Computed values

| Crystal | Case | Functional | Remark | Principal ⁴³Ca hyperfine value (smallest in size) [MHz] | Principal ⁴³Ca hyperfine value (middle in size) [MHz] | Principal ⁴³Ca hyperfine value (largest in size) [MHz] |
|---|---|---|---|---|---|---|
| cubic Y2O3 | Ca–Hf complex (Ca(Y)–Hf(Y)), charge -1, spin 1/2, on the Y site with 6 O at a mean 2.28 Å and the Y site with 6 O at a mean 2.28 Å, about C1 symmetry, nucleus: Ca with 6 O at 2.35 to 2.46 Å, part of the defect, 5.4 Å from the atom with the most spin | HSE06 hybrid DFT | the isotropic part lacks core polarization | -0.44 | -0.45 | -0.49 |